Computed values

crystal	system	functional	remark	minimum interatomic distance between Hf of the adsorbed molecule and H of the substrate surface [Å]
2×1-reconstructed Si(100) with both atoms of each dimer terminated by one H apiece	Hf(NO3)4 adsorbed, in-plane cell area 1.18 nm²	r2SCAN+rVV10	a lower, reacted state exists	2.03